First-principles data

Calculations on the Mn-Fe-Sn compound MnFeSn in Pnma (-3.6% biaxial strain in the (001) plane) with PBEsol yield a lattice constant a of 5.092 Å, a lattice constant b of 4.011 Å, a lattice constant c of 8.153 Å, a density of 9.155 g/cm³, a mean distance to the nearest neighbour of 2.551 Å and a shortest distance from Mn to its first shell of neighbours of 2.618 Å.